First-principles data

With PBEsol, we obtain for MgZnS2 (I-42d) (+3% uniaxial strain along [110], other dimensions held) a theoretical direct band gap of 2.481 eV.
With MACE-MPA-0 (machine-learned potential), we obtain for In2AlGaSe6 (P1) a cell volume per atom of 28.6 A^3/atom.